First-principles data

1. tetragonal BaCoNiP2 in I-4m2: SevenNet-0 (machine-learned potential) cell volume per atom 18.2 A^3/atom
2. cubic GaTaO4 (gallium tantalate) in F-43m: r²SCAN Hill shear modulus 19.11 GPa, polycrystalline Young's modulus (Hill) 53.85 GPa, ν_VRH 0.409, aggregate compressional wave velocity V_P 5.961 km s⁻¹, transverse elastic wave velocity in the polycrystal 2.340 km s⁻¹